Formula; Method; Remark; Reaction enthalpy at 298 K [kJ/mol]
the gas-phase reaction AlH2(MeCp) → AlH2 + MeCp; r2SCAN-D4//PBE0-D3(BJ); not checked against measurements; 317.5
gas-phase reaction cyclo[C(CH(CH3)2)CH2CH2C(CH3)CHCH] → cyclo[C(CH(CH3)2)CHCH2C(CH2)CHCH] + H2; rev-vdW-DF2//PBE0-D3(BJ); not checked against measurements; 102.5